Computed values

CaIn (Pm-3m, #221); RPBE + Boltzmann transport with electron-phonon scattering (remark: the same calculation in r2SCAN missed its lab check on Hall coefficients for a constant mean free path; the lattice has imaginary phonons at 295 K in one or more functionals); 295 K ordinary Hall coeff. (low field, − for electrons, + for holes): -0.586 ×10⁻¹⁰ m³/C; Hall mobility limited by electron-phonon scattering at T = 295 K: 3.7 cm² V⁻¹ s⁻¹
silver orthoborate (Ag3BO3) (R32, #155), r2SCAN-optimized geometry; r²SCAN + spin-orbit coupling + Boltzmann transport with a constant mean free path (remark: the same calculation in r2SCAN missed its lab check; the lattice has imaginary phonons at 295 K in one or more functionals; a component's sign depends on the scattering that is assumed); ordinary RH at 295 K (H ∥ a, low-field limit, negative if electron-like): 13.0 ×10⁻¹⁰ m³/C; ordinary part of the weak-field Hall coefficient at 295 K for H//c (RH < 0 if electron-like): -74.9 ×10⁻¹⁰ m³/C; direction-averaged ordinary low-field Hall coefficient RH at 295 K (negative for electrons): -16.3 ×10⁻¹⁰ m³/C
Ca2Pt2Cd (Immm, #71), r2SCAN-optimized geometry with lattice parameters a < b < c; HSE06 + Boltzmann transport with a constant relaxation time (remark: the same calculation in r2SCAN missed its lab check on Hall coefficients for a constant mean free path); ordinary RH at 295 K (H ∥ a, low-field limit, negative if electron-like): -1.24 ×10⁻¹⁰ m³/C; weak-field ordinary Hall coefficient at 295 K with the magnetic field along the b axis: -1.48 ×10⁻¹⁰ m³/C; ordinary part of the weak-field Hall coefficient at 295 K for H//c (RH < 0 if electron-like): -1.21 ×10⁻¹⁰ m³/C; direction-averaged ordinary low-field Hall coefficient RH at 295 K (negative for electrons): -1.31 ×10⁻¹⁰ m³/C
V3CAs (Cmcm, #63), r2SCAN-relaxed structure, a < c < b; HSE06 + Boltzmann transport with a constant mean free path (remark: the same calculation in r2SCAN missed its lab check); ordinary RH at 295 K (H ∥ a, low-field limit, negative if electron-like): -2.17 ×10⁻¹⁰ m³/C; weak-field ordinary Hall coefficient at 295 K with the magnetic field along the b axis: -0.847 ×10⁻¹⁰ m³/C; ordinary part of the weak-field Hall coefficient at 295 K for H//c (RH < 0 if electron-like): -2.27 ×10⁻¹⁰ m³/C; direction-averaged ordinary low-field Hall coefficient RH at 295 K (negative for electrons): -1.76 ×10⁻¹⁰ m³/C
NiAs-type IrSn (P63/mmc), r2SCAN structure; HSE06 + Boltzmann transport with a constant relaxation time (remark: the same calculation in r2SCAN missed its lab check on Hall coefficients for a constant mean free path; a component's sign depends on the scattering that is assumed); ordinary RH at 295 K (H ∥ a, low-field limit, negative if electron-like): -0.550 ×10⁻¹⁰ m³/C; ordinary part of the weak-field Hall coefficient at 295 K for H//c (RH < 0 if electron-like): -0.183 ×10⁻¹⁰ m³/C; direction-averaged ordinary low-field Hall coefficient RH at 295 K (negative for electrons): -0.428 ×10⁻¹⁰ m³/C
Heusler Cu2ZrAl (Fm-3m, #225); r²SCAN + Boltzmann transport with electron-phonon scattering (remark: this method missed its lab check on Hall coefficients for a constant mean free path); 295 K ordinary Hall coeff. (low field, − for electrons, + for holes): -2.20 ×10⁻¹⁰ m³/C; Hall mobility limited by electron-phonon scattering at T = 295 K: 13 cm² V⁻¹ s⁻¹
YPd2Ge (Pnma, #62), r²SCAN geometry, cell setting with c < b < a; r²SCAN + spin-orbit coupling + Boltzmann transport with a constant relaxation time (remark: the same calculation in r2SCAN missed its lab check on Hall coefficients for a constant mean free path; so anisotropic that a polycrystal's value can lie far from the mean); ordinary RH at 295 K (H ∥ a, low-field limit, negative if electron-like): -12.8 ×10⁻¹⁰ m³/C; weak-field ordinary Hall coefficient at 295 K with the magnetic field along the b axis: 3.48 ×10⁻¹⁰ m³/C; ordinary part of the weak-field Hall coefficient at 295 K for H//c (RH < 0 if electron-like): -9.82 ×10⁻¹⁰ m³/C; direction-averaged ordinary low-field Hall coefficient RH at 295 K (negative for electrons): -6.39 ×10⁻¹⁰ m³/C
Heusler Ni2NbGa, r2SCAN-optimized geometry; r²SCAN + spin-orbit coupling + Boltzmann transport with a constant relaxation time (remark: the same calculation in r2SCAN missed its lab check on Hall coefficients for a constant mean free path; the lattice has imaginary phonons at 295 K in one or more functionals); 295 K ordinary Hall coeff. (low field, − for electrons, + for holes): 1.60 ×10⁻¹⁰ m³/C
CaPtAl (Pnma, #62), geometry optimized at the r²SCAN level, axis convention b < a < c; PBEsol + Boltzmann transport with a constant mean free path (remark: the same calculation in r2SCAN missed its lab check; the mean Hall coefficient's sign depends on the scattering that is assumed; so anisotropic that a polycrystal's value can lie far from the mean); ordinary RH at 295 K (H ∥ a, low-field limit, negative if electron-like): 0.624 ×10⁻¹⁰ m³/C; weak-field ordinary Hall coefficient at 295 K with the magnetic field along the b axis: -3.55 ×10⁻¹⁰ m³/C; ordinary part of the weak-field Hall coefficient at 295 K for H//c (RH < 0 if electron-like): 1.79 ×10⁻¹⁰ m³/C; direction-averaged ordinary low-field Hall coefficient RH at 295 K (negative for electrons): -0.379 ×10⁻¹⁰ m³/C
TaRuTe4 (Pmn2_1, #31), r2SCAN-optimized geometry with lattice parameters a < b < c; PBEsol + Boltzmann transport with a constant mean free path (remark: the same calculation in r2SCAN missed its lab check; without dispersion, so weakly bound layers or chains may lie too far apart; a component's sign depends on the scattering that is assumed; so anisotropic that a polycrystal's value can lie far from the mean); ordinary RH at 295 K (H ∥ a, low-field limit, negative if electron-like): 40.9 ×10⁻¹⁰ m³/C; weak-field ordinary Hall coefficient at 295 K with the magnetic field along the b axis: 9.76 ×10⁻¹⁰ m³/C; ordinary part of the weak-field Hall coefficient at 295 K for H//c (RH < 0 if electron-like): 3.76 ×10⁻¹⁰ m³/C; direction-averaged ordinary low-field Hall coefficient RH at 295 K (negative for electrons): 18.1 ×10⁻¹⁰ m³/C
Sc3Cu4Si4 (Immm, #71), r2SCAN-optimized geometry with lattice parameters a < b < c; r²SCAN + Boltzmann transport with a constant mean free path (remark: this method missed its lab check; a component's sign depends on the scattering that is assumed; so anisotropic that a polycrystal's value can lie far from the mean); ordinary RH at 295 K (H ∥ a, low-field limit, negative if electron-like): 7.70 ×10⁻¹⁰ m³/C; weak-field ordinary Hall coefficient at 295 K with the magnetic field along the b axis: 1.20 ×10⁻¹⁰ m³/C; ordinary part of the weak-field Hall coefficient at 295 K for H//c (RH < 0 if electron-like): 12.5 ×10⁻¹⁰ m³/C; direction-averaged ordinary low-field Hall coefficient RH at 295 K (negative for electrons): 7.14 ×10⁻¹⁰ m³/C
La2Zn17 (R-3m, #166), r2SCAN-optimized geometry; HSE06 + Boltzmann transport with a constant relaxation time (remark: the same calculation in r2SCAN missed its lab check on Hall coefficients for a constant mean free path); ordinary RH at 295 K (H ∥ a, low-field limit, negative if electron-like): 0.839 ×10⁻¹⁰ m³/C; ordinary part of the weak-field Hall coefficient at 295 K for H//c (RH < 0 if electron-like): 3.94 ×10⁻¹⁰ m³/C; direction-averaged ordinary low-field Hall coefficient RH at 295 K (negative for electrons): 1.87 ×10⁻¹⁰ m³/C
ScRhGe (Pnma, #62), geometry optimized at the r²SCAN level, axis convention b < a < c; r²SCAN + spin-orbit coupling + Boltzmann transport with a constant relaxation time (remark: the same calculation in r2SCAN missed its lab check on Hall coefficients for a constant mean free path; the mean Hall coefficient's sign depends on the scattering that is assumed); ordinary RH at 295 K (H ∥ a, low-field limit, negative if electron-like): 4.56 ×10⁻¹⁰ m³/C; weak-field ordinary Hall coefficient at 295 K with the magnetic field along the b axis: 2.96 ×10⁻¹⁰ m³/C; ordinary part of the weak-field Hall coefficient at 295 K for H//c (RH < 0 if electron-like): -3.58 ×10⁻¹⁰ m³/C; direction-averaged ordinary low-field Hall coefficient RH at 295 K (negative for electrons): 1.31 ×10⁻¹⁰ m³/C
orthorhombic cobalt diantimonide, DFT-r2SCAN optimised structure, c0 < a0 < b0; r²SCAN + spin-orbit coupling + Boltzmann transport with a constant mean free path (remark: the same calculation in r2SCAN missed its lab check; a component's sign depends on the scattering that is assumed; so anisotropic that a polycrystal's value can lie far from the mean); ordinary RH at 295 K (H ∥ a, low-field limit, negative if electron-like): 0.834 ×10⁻¹⁰ m³/C; weak-field ordinary Hall coefficient at 295 K with the magnetic field along the b axis: 0.916 ×10⁻¹⁰ m³/C; ordinary part of the weak-field Hall coefficient at 295 K for H//c (RH < 0 if electron-like): 21.6 ×10⁻¹⁰ m³/C; direction-averaged ordinary low-field Hall coefficient RH at 295 K (negative for electrons): 7.80 ×10⁻¹⁰ m³/C
CaGaSn (P6_3/mmc, #194), r2SCAN-optimized geometry; HSE06 + Boltzmann transport with a constant relaxation time (remark: the same calculation in r2SCAN missed its lab check on Hall coefficients for a constant mean free path; a component's sign depends on the scattering that is assumed); ordinary RH at 295 K (H ∥ a, low-field limit, negative if electron-like): -9.25 ×10⁻¹⁰ m³/C; ordinary part of the weak-field Hall coefficient at 295 K for H//c (RH < 0 if electron-like): 1.81 ×10⁻¹⁰ m³/C; direction-averaged ordinary low-field Hall coefficient RH at 295 K (negative for electrons): -5.57 ×10⁻¹⁰ m³/C
La5Ru3Al2 (I213), r2SCAN structure; LAK + Boltzmann transport with a constant mean free path (remark: the same calculation in r2SCAN missed its lab check); 295 K ordinary Hall coeff. (low field, − for electrons, + for holes): -1.91 ×10⁻¹⁰ m³/C
Nb2PdS6 (C2/m), r2SCAN structure, axes b < c < a; r²SCAN + Boltzmann transport with a constant mean free path (remark: this method missed its lab check; without dispersion, so weakly bound layers or chains may lie too far apart; it has a gap, or nearly one, in some functional, so may be no metal; the mean Hall coefficient's sign depends on the scattering that is assumed; so anisotropic that a polycrystal's value can lie far from the mean; numerically unsure, as it hardly conducts in one direction); direction-averaged ordinary low-field Hall coefficient RH at 295 K (negative for electrons): -24.2 ×10⁻¹⁰ m³/C
YZn3 (Pnma, #62), geometry optimized at the r²SCAN level, axis convention b < a < c; r²SCAN + spin-orbit coupling + Boltzmann transport with a constant relaxation time (remark: the same calculation in r2SCAN missed its lab check on Hall coefficients for a constant mean free path); ordinary RH at 295 K (H ∥ a, low-field limit, negative if electron-like): 5.52 ×10⁻¹⁰ m³/C; weak-field ordinary Hall coefficient at 295 K with the magnetic field along the b axis: 1.08 ×10⁻¹⁰ m³/C; ordinary part of the weak-field Hall coefficient at 295 K for H//c (RH < 0 if electron-like): 4.89 ×10⁻¹⁰ m³/C; direction-averaged ordinary low-field Hall coefficient RH at 295 K (negative for electrons): 3.83 ×10⁻¹⁰ m³/C
LiSn (P2/m, #10), geometry optimized at the r²SCAN level, axis convention b < a < c; LAK + Boltzmann transport with a constant relaxation time (remark: the same calculation in r2SCAN missed its lab check on Hall coefficients for a constant mean free path; so anisotropic that a polycrystal's value can lie far from the mean); direction-averaged ordinary low-field Hall coefficient RH at 295 K (negative for electrons): 0.812 ×10⁻¹⁰ m³/C
V2GeC (P6_3/mmc, #194), r2SCAN-optimized geometry; r²SCAN + Boltzmann transport with a constant mean free path (remark: this method missed its lab check; the mean Hall coefficient's sign depends on the scattering that is assumed; the bands' parts of the mean Hall coefficient nearly cancel, so unequal scattering could change even its sign); ordinary RH at 295 K (H ∥ a, low-field limit, negative if electron-like): -1.87 ×10⁻¹⁰ m³/C; ordinary part of the weak-field Hall coefficient at 295 K for H//c (RH < 0 if electron-like): -0.194 ×10⁻¹⁰ m³/C; direction-averaged ordinary low-field Hall coefficient RH at 295 K (negative for electrons): -1.31 ×10⁻¹⁰ m³/C
α-zirconium (P6_3/mmc, #194); r²SCAN + Boltzmann transport with electron-phonon scattering (remark: this method missed its lab check on Hall coefficients for a constant mean free path); ordinary RH at 295 K (H ∥ a, low-field limit, negative if electron-like): -1.58 ×10⁻¹⁰ m³/C; ordinary part of the weak-field Hall coefficient at 295 K for H//c (RH < 0 if electron-like): 2.87 ×10⁻¹⁰ m³/C; direction-averaged ordinary low-field Hall coefficient RH at 295 K (negative for electrons): -0.095 ×10⁻¹⁰ m³/C
Ca2Rh5B4 (Fmmm, #69), r2SCAN-optimized geometry with lattice parameters a < b < c; PBEsol + Boltzmann transport with a constant mean free path (remark: the same calculation in r2SCAN missed its lab check); ordinary RH at 295 K (H ∥ a, low-field limit, negative if electron-like): 1.47 ×10⁻¹⁰ m³/C; weak-field ordinary Hall coefficient at 295 K with the magnetic field along the b axis: 6.55 ×10⁻¹⁰ m³/C; ordinary part of the weak-field Hall coefficient at 295 K for H//c (RH < 0 if electron-like): 6.51 ×10⁻¹⁰ m³/C; direction-averaged ordinary low-field Hall coefficient RH at 295 K (negative for electrons): 4.84 ×10⁻¹⁰ m³/C
Nb2Se (C2/m, #12), r²SCAN geometry, b < c < a setting; HSE06 + Boltzmann transport with a constant mean free path (remark: the same calculation in r2SCAN missed its lab check); direction-averaged ordinary low-field Hall coefficient RH at 295 K (negative for electrons): -7.24 ×10⁻¹⁰ m³/C
LuGe2 (Cmcm), r2SCAN structure, axes c < a < b; PBEsol + Boltzmann transport with a constant relaxation time (remark: the same calculation in r2SCAN missed its lab check on Hall coefficients for a constant mean free path; so anisotropic that a polycrystal's value can lie far from the mean); ordinary RH at 295 K (H ∥ a, low-field limit, negative if electron-like): 1.06 ×10⁻¹⁰ m³/C; weak-field ordinary Hall coefficient at 295 K with the magnetic field along the b axis: -0.175 ×10⁻¹⁰ m³/C; ordinary part of the weak-field Hall coefficient at 295 K for H//c (RH < 0 if electron-like): 2.15 ×10⁻¹⁰ m³/C; direction-averaged ordinary low-field Hall coefficient RH at 295 K (negative for electrons): 1.01 ×10⁻¹⁰ m³/C